Computed values

| crystal | symmetry | system | theory | remark | result |
|---|---|---|---|---|---|
| PbB4O7 | Pmn21 | Ga substituting for Pb, 1 in 4 | hybrid DFT (HSE06) | - | lattice parameter a 10.83 Å; b-axis lattice constant 4.442 Å; lattice parameter c 4.239 Å; ⟨dNN⟩ (dopant site, 5-fold coordination) 2.330 Å; relative change in mean atomic volume -0.756 % |
| Pt4SSe7 | #156 | Rh replacing Pt (site 4 of 4), 1 in every 12 substituted | rVV10 | - | DOS near EF (about ±0.4 eV) 0.240 states/eV per atom |
| ZnCa4Sr3 | #123 | - | DFT (LDA) | doubtful: it includes the strain energy of another functional's geometry | formation energy from the elements 0.04 eV atom⁻¹ |
| stannite HgCu2GeS4 | #121 | Se replacing S, 1 in every 16 substituted | DFT (r2SCAN) | - | lattice parameter a 5.526 Å; lattice parameter c 10.52 Å; ⟨dNN⟩ (dopant site, 4-fold coordination) 2.466 Å; relative change in mean atomic volume 0.975 % |